tetragonal CuHgBr2 (space group P-4m2) by PET-OMat-S (machine-learned potential) (remark: doubtful: it includes the strain energy of another functional's geometry) => heat of formation -0.06 eV per atom
HfPtSe2Te2 (space group Pm) by r²SCAN+rVV10 (remark: doubtful: it includes the strain energy of another functional's geometry) => heat of formation -0.75 eV per atom
cubic perovskite barium metatitanate, Pmmm initial structure by MACE-MPA-0 (machine-learned potential) => heat of formation -3.22 eV per atom [experimental value: BaTiO3 (P4mm): formation enthalpy -1659.8 kJ/mol (298 K)]
tetragonal SnPb3S4 (space group P4/mmm) by PET-OMAD-S (machine-learned potential) => heat of formation -0.53 eV per atom
tetragonal TiHfSr3O7 (space group I4mm) by DFT (r2SCAN) (remark: doubtful: it includes the strain energy of another functional's geometry) => heat of formation -3.50 eV per atom
BiTaSe4 (space group Cm) by PET-OMat-S (machine-learned potential) => heat of formation -0.42 eV per atom
rhombohedral Mo4S3 (space group R-3m) by PBE+D3(BJ) => heat of formation -0.20 eV per atom
rhombohedral Pb4C3Ge (space group R3m) by r²SCAN+rVV10 (remark: doubtful: it includes the strain energy of another functional's geometry) => heat of formation 1.23 eV per atom